Computed values

| crystal | space group | system | functional | volume [Å³ per atom] |
|---|---|---|---|---|
| SnSi3Ge4 | R3m | - | DFT-LDA | 22.9 |
| Sn5Ge3O8 | Imm2 | +2.25% (001) biaxial strain | rVV10 | 17.8 |
| HfZrGe2O8 | C222 | - | PET-OMat-S (machine-learned potential) | 12.7 |
| Al4Se3S | P3m1 | - | PET-MAD-S 1.6+D3(BJ) (machine-learned potential) | 24.1 |